Crystal	Case	Method	Remark	Result
amorphous SiO2 with 4.1 OH per nm²	C atom (in a molecule with no bond to the surface; bonded to 2 H and 2 C; one of 2 alike) of intact adsorbed BuOH, coverage 0.69 per nm²	r2SCAN ΔSCF on r2SCAN+rVV10 geometries	not checked against measurements; one small patch, and a learned potential made the glass; the surface is metastable, as it has a lower form	core-level C 1s binding-energy shift (relative to C bonded to 2 H and 2 C in gaseous BuOH, 1.52 and 1.52 Å from its heavy neighbours) -0.69 eV; initial-state part of the C 1s shift (relative to C bonded to 2 H and 2 C in gaseous BuOH, 1.52 and 1.52 Å from its heavy neighbours) 0.14 eV; final-state (screening) part of the C 1s shift (relative to C bonded to 2 H and 2 C in gaseous BuOH, 1.52 and 1.52 Å from its heavy neighbours) -0.83 eV
bare monoclinic HfO2(-111)	C atom (bonded to 2 H, C and Al, and to Hf of the surface) of intact adsorbed AlEt3, coverage 0.76 per nm²	PBEsol ΔSCF on r2SCAN+rVV10 geometries	not checked against measurements	ΔBE(C 1s) vs. C bonded to 2 H, C and Al in AlEt3(g) -0.61 eV
Ru(0001) surface with a 1/4 ML p(2×2) oxygen adlayer in hcp hollow sites	C atom (bonded to N and 2 C; 2.8 Å above the adsorbate-free surface's top heavy atom) of intact adsorbed benzotriazole, coverage = 0.99/nm2	RPBE ΔSCF on r2SCAN+rVV10 geometries	not checked against measurements	core-level C 1s binding-energy shift (relative to C bonded to N and 2 C in gaseous benzotriazole, 1.36, 1.39 and 1.41 Å from its heavy neighbours, after adding the adsorbate-free surface's work function) -0.94 eV
bare Si(100) p(2×2) surface with tilted dimers	C atom (bonded to 3 H and Si; one of 3 alike) of intact adsorbed SiMe3(OMe), coverage = 0.85/nm2	PBEsol ΔSCF on r2SCAN+rVV10 geometries	not checked against measurements; at best metastable, as a reacted form is lower	core-level C 1s binding-energy shift (relative to C bonded to 3 H and Si in gaseous SiMe3(OMe)) -0.27 eV